We ran RPBE + transition-state theory with r²SCAN vibrations on LuSi in Cmcm, #63 (0.2 atomic percent excess lutetium) (remark: the same calculation in r2SCAN missed its lab check on diffusion in compounds; a lower path may exist) and found that its Arrhenius activation energy at 300 °C of the net-transport (not tracer) diffusivity of Si (along c) is 1.01 eV, its log10 of the net-transport (not tracer) diffusivity of Si in cm²/s at 100 °C (along c) is -16.5, its log10 of the net-transport (not tracer) diffusivity of Si in cm²/s at 300 °C (along c) is -11.7 and its log10 of the net-transport (not tracer) diffusivity of Si in cm²/s at 400 °C (along c) is -10.4.